Computed values

| crystal | space group | theory | formation energy [eV per atom] |
|---|---|---|---|
| NiCu2Zn | P4/mmm | r²SCAN | -0.12 |
| Ba7PbW8O32 | I-4 | B3LYP | -2.81 |
| Pb4Bi2Se7 | C2/m | r2SCAN+rVV10 | -0.53 |
| Ca12BiFe4Al3Zr8Si4O48 | C2 | r2SCAN+U | -3.26 |